tetragonal Rb2MgCl2Br2 (space group I4/mmm, No. 139)
functional: PBEsol
V/N: 30 Å^3/atom

Hf3Au5 (space group P4/mmm)
functional: LDA
DOS near EF (about ±0.4 eV): 0.539 states/eV per atom